Compound	Symmetry	System	Method	Result
monoclinic Sc2O	C2/c	-	r²SCAN	electrical resistivity due to phonon scattering at 300 K in the direction of highest conductivity, calculated with r²SCAN 41.85 uOhm cm; ratio of the largest to the smallest principal resistivity calculated with r2SCAN 2.28; phonon-limited resistivity at 77 K from the Ziman formula (r2SCAN) 5.79 uOhm cm; temperature coefficient of the phonon-limited resistivity at 300 K in r2SCAN 0.406 % per K; τ_Drude (300 K, r2SCAN) 12.3 fs; r2SCAN plasma frequency 2.50 eV
Ni12O13	R-3	(10-11) surface	r²SCAN	surface formation energy 1.2 J/m^2
AlB2-type VB2	P6/mmm	(11-22) surface plane	r²SCAN	surface formation energy 2.4 J/m^2
orthorhombic GaVO4	C2221	-	r²SCAN+D4	D_calc 3.13 g cm⁻³; decomposition energy ΔEd (compound minus competing phases) 63 meV/atom